Calculated properties

ZrTiGeS6 (P3m1); HSE06+D3(BJ); calculated minimum direct band gap 1.271 eV; m_h* (harmonic average over directions) 0.525 m₀; VRH shear modulus G 34.43 GPa; VRH Young's modulus 83.39 GPa; elastic stiffness coefficient c11 163.3 GPa; elastic stiffness coefficient c12 38.57 GPa
Ge2Si (I4/mcm); r²SCAN+SOC; average DOS within approximately ±0.2 eV of the Fermi level 0.361 states/eV per atom
PoCl (C2/m), +0.75% biaxial strain in the (001) plane; LDA+SOC; calculated energy band gap 0.46 eV
ordered ZnS0.5Se0.5 (P-4m2), 4.5 GPa; Stillinger-Weber (force field); average volume per atom 20.3 Å³ per atom